{"formula": "Cu3Ru2", "sg": "R-3m", "case": "biaxially strained by -1.5% in the (0001) plane", "xc": "GGA-PBEsol", "strain normal to the (0001) plane [%]": 1.054}
{"formula": "MoSeTe", "sg": "Pm", "case": "+0.8% biaxial strain in the (001) plane", "xc": "rev-vdW-DF2", "hole mass (harmonic mean over directions) [m_e]": 1.484, "energy relative to the unstrained cell [meV/atom]": 1.479, "mean in-plane stress, positive in tension [GPa]": 1.369}
{"formula": "AuInSi", "sg": "I4mm", "xc": "PW91", "density of states within about 0.2 eV of the Fermi level [states/eV per atom]": 0.470, "mean Fermi velocity [10⁵ m/s]": 9.152}
{"formula": "Ag2CaGeO4", "sg": "I-42m", "case": "uniaxial [100] strain of +2.4%", "xc": "GGA-PBEsol", "lattice constant c [Å]": 9.739, "density [g/cm³]": 5.410, "mean distance to the nearest neighbour [Å]": 1.966, "shortest distance from Ge to its first shell of neighbours [Å]": 1.773, "longest distance from Ge to its first shell of neighbours [Å]": 1.773, "mean transverse strain [%]": -1.098}
{"formula": "Li2BiNbO6", "sg": "P4/m", "xc": "r²SCAN", "calculated smallest direct gap [eV]": 0.613}
{"formula": "Ta3N5 (tritantalum pentanitride)", "sg": "Imm2", "case": "biaxially strained by -3% in the (001) plane", "xc": "r²SCAN", "longest distance from N to its first shell of neighbours [Å]": 2.293, "strain normal to the (001) plane [%]": 1.447}
{"formula": "FeMnNi", "sg": "P3m1", "xc": "GGA-PBE", "volume [Å³ per atom]": 10.7}
{"formula": "Ni4O5Zn", "sg": "Immm", "case": "biaxially strained by +1% in the (001) plane", "xc": "rigid-ion Morse (force field)", "volume [Å³ per atom]": 9.3}
{"formula": "AuZn", "sg": "P6_3/mmc", "xc": "GGA-PBEsol", "lattice constant a [Å]": 3.938, "lattice constant c [Å]": 5.379, "density [g/cm³]": 12.06, "mean distance to the nearest neighbour [Å]": 2.642, "shortest distance from Au to another atom [Å]": 2.642}
{"formula": "RuCoNi2B4", "sg": "Pm", "xc": "GGA-PBEsol", "volume [Å³ per atom]": 8.3}
{"formula": "ordered W0.5Mo0.5O3", "case": "atomically thin sheet, -1% in-plane biaxial strain", "xc": "GLLB-SC", "hole mass (harmonic mean over directions) [m_e]": 1.242}
{"formula": "GeSi3O8", "sg": "C2/m", "case": "+1% biaxial strain in the (010) plane", "xc": "HSE06@PBE", "calculated band gap [eV]": 5.93}
{"formula": "AuCu2Sn3", "sg": "Cm", "case": "-0.75% biaxial strain in the (001) plane", "xc": "GGA-PBE", "density of states within about 0.4 eV of the Fermi level [states/eV per atom]": 0.378, "energy relative to the unstrained cell [meV/atom]": 0.764, "mean in-plane stress, positive in tension [GPa]": -0.823}
{"formula": "α-trisilicon tetranitride", "case": "[11-20] axis strained by -1.5%, remaining dimensions unchanged", "xc": "GFN1-xTB (tight binding)", "electron effective mass [electron masses]": 0.90, "experiment": "Si3N4 (amorphous): electron mass 0.5 m_e (film, approximate value)"}
{"formula": "zinc-blende GaAs", "sg": "F-43m", "case": "+1% biaxial strain in the (001) plane", "xc": "LDA", "energy relative to the unstrained cell [meV/atom]": 1.628, "mean in-plane stress, positive in tension [GPa]": 1.167}
{"formula": "CrLa2O6", "sg": "I-42m", "xc": "GGA-PBE", "remark": "doubtful", "electron effective mass [electron masses]": 1.56}
{"formula": "AlCdZr4", "sg": "P-6m2", "xc": "GGA-PBEsol", "density of states within about 0.2 eV of the Fermi level [states/eV per atom]": 0.857}
{"formula": "AuCuO2", "sg": "R-3m", "xc": "PET-MAD-S 1.6 (machine-learned potential)", "volume [Å³ per atom]": 14.2}
{"formula": "S2SeSn4Te", "sg": "Pmmm", "case": "in the Pb4S2SeTe lattice", "xc": "GGA-PBEsol", "remark": "doubtful", "density of states within about 0.2 eV of the Fermi level [states/eV per atom]": 0.039}
{"formula": "PbBe2Ge2", "sg": "P4/nmm", "xc": "PBEsol+D3", "remark": "doubtful", "density of states within about 0.2 eV of the Fermi level [states/eV per atom]": 0.224}
{"formula": "Ga5As2Sb3", "sg": "R3m", "case": "+3% uniaxial strain along [0001]", "xc": "PBE+D3", "calculated band gap [eV]": 0.00}
{"formula": "ordered MoSe1.75Te0.25", "sg": "Cm", "case": "uniaxial [001] strain of +1%", "xc": "rev-vdW-DF2", "calculated smallest direct gap [eV]": 1.080}
{"formula": "N5NbTi2Zr2", "sg": "C2/m", "case": "-3% biaxial strain parallel to (001), zero out-of-plane strain", "xc": "PET-MAD-S 1.6 (machine-learned potential)", "energy relative to the unstrained cell [meV/atom]": 36.91, "mean in-plane stress, positive in tension [GPa]": -19.63}
{"formula": "Al2InNi", "sg": "P2/m", "case": "+2.4% biaxial strain parallel to (001), zero out-of-plane strain", "xc": "PET-OMAD-S (machine-learned potential)", "energy relative to the unstrained cell [meV/atom]": 9.359, "mean in-plane stress, positive in tension [GPa]": 3.582}